Calculated properties

SevenNet-0 (machine-learned potential) run on Gd₃GaO₆ in Cm (remark: doubtful: the cell and its end members may not have kept one structure) finished: Ga₂O₃–Gd₂O₃ mixing energy (C2/m endmembers as reference) = 109.9 meV/atom